First-principles data

compound & space group & case & theory & remark & incompressibility [GPa] \\
\hline
MnTiMoCo & P4mm & - & PET-OMat-S (machine-learned potential) & - & 154 \\
Nb2Rh2AlSb & I-42d & in the Nb2Rh2InSb lattice & hybrid DFT (HSE06) & - & 146 \\
W4NiRhAl6 & P-3m1 & - & PET-OMat-S (machine-learned potential) & - & 180 \\
ordered Zn0.75Hg0.25Se & Fmm2 & Amm2 ordering & SevenNet-0 (machine-learned potential) & - & 52 \\
Sc3Ni2Hg & P4/mmm & - & hybrid DFT (HSE06) & - & 99 \\
HgScAu & P-62m & - & HISS & - & 104 \\
PbCdSn2Te4 & P2/m & - & DFT (r2SCAN) & - & 45 \\
Co2Pt2Ni & Imm2 & - & EAM (force field) & - & 202 \\
Fe4Pt3Ni & Pmmm & - & EAM (force field) & - & 184 \\
Mg2Hf2Sc & I4/mmm & - & DFT-PBEsol & - & 69 \\
Pd2PtC2 & C2 & - & PET-OMat-S (machine-learned potential) & - & 177 \\
Cd2HgS3 & Imm2 & - & DFT (r2SCAN) & - & 60 \\
CaAgBi2 & P4/nmm & - & DFT-PBEsol & - & 51 \\
Y2O & P-3m1 & - & DFT (r2SCAN) & - & 85 \\
Sr2Y2O5 & P4/mmm & - & CHGNet 0.3.0 (machine-learned potential) & - & 100 \\
LuWO4 & Cmmm & - & hybrid DFT (HSE06) & - & 204 \\
Sc2Se2Te & Immm & - & DFT-PBEsol & - & 45 \\
Cr4CoRh & F-43m & - & DFT-PBEsol & - & 264 \\
ordered Cs0.5Rb0.5CuSb0.5P0.5 & P-3m1 & - & PET-OMat-S (machine-learned potential) & - & 31 \\
Co4PtAl5 & P4/mmm & - & SevenNet-l3i5 (machine-learned potential) & - & 184 \\
MnRuZn4 & Immm & - & MACE-MPA-0 (machine-learned potential) & not the ground state & 129 \\
Sc4RuCo & P4/mmm & - & SevenNet-0 (machine-learned potential) & - & 68 \\
SrMnTeO6 & P312 & - & hybrid DFT (HSE06) & - & 110 \\
Ba2LiAuIn4 & Amm2 & - & PET-OMat-S (machine-learned potential) & - & 33 \\